Calculated properties

[r2SCAN+SOC] BaNbS3 (P63/mmc), Bi substituting for Nb, 1 in 6 (remark: doubtful: the average over energy may be far from the value at the Fermi level itself, and can even change the other way): DOS near EF (about ±0.4 eV) = 0.091 states/eV per atom
[AM05] ZrNi2 (Fd-3m), zirconium-site scandium (ScZr), dopant: Sc, 12.5%: DOS near EF (about ±0.4 eV) = 0.961 states/eV per atom